| Crystal | Space group | Method | Remark | Hole mass (harmonic mean over directions) [m_e] |
|---|---|---|---|---|
| CaLaAgS2Se | Cmcm | OFR2 | doubtful | 1.056 |